Calculated properties

Pb2OTe (space group P-4m2) was studied in LAK, where its calculated band gap equals 0.00 eV.
CdTiAs2 (space group R3m) was studied in DFT-HSE06, where its calculated band gap equals 0.78 eV.
CsCl-type thallous bromide was studied in PBE0, where its calculated band gap equals 2.97 eV. Measurements on it find a band gap of 2.68 eV (CsCl type, indirect).
ScCu2 (space group I4/mmm) was studied in LAK, where its calculated band gap equals 0.00 eV.
WMoN2 (space group P-3m1) ((10-10) in-plane biaxial strain of +2.4%) was studied in LAK, where its calculated band gap equals 0.00 eV.
A two-dimensional crystal of TaNbS2Se2 (ε = +2% along the shortest lattice translation, zero transverse strain) was studied in DFT-PBEsol, where its calculated band gap equals 0.00 eV.
Within DFT (LDA), SrScCu10 (space group P6/mmm) is found to have a calculated band gap of 0.00 eV.
ZrWMo2N4 (space group P2/m) was studied in DFT-r2SCAN, where its calculated band gap equals 0.00 eV.